First-principles data

Compound, Symmetry, Theory, Refractive index n (λ → ∞), Electronic part of the relative permittivity (ε_el), n at 589 nm, Δn(λ → ∞), Optical anisotropy Δn (589 nm), Abbe number V_d
Rb3Pm2TmSe6, C2/m, r2SCAN+rVV10 shifted to the HSE06 gap, 2.27, 5.16, 2.42, 0.116, 0.162, 11